Calculations on a surface Cu atom (bonded to H and 7 Cu; 0.1 Å above the adsorbate-free surface's top heavy atom; one of 2 alike) beside the adsorbed product of the step NH3 → NH2* + H* (NH3 dissociates at a bond to H) on bare Cu(110) slab (coverage 0.93 × 10¹⁴ cm⁻²) with PBEsol ΔSCF on r²SCAN+rVV10 geometries (remark: the product may have lower forms) yield a Cu 2p3/2 core-level binding energy relative to EF (calibrated against one experimental peak) of 932.59 eV and a Cu 2p3/2 CLS relative to the substrate component of -0.22 eV.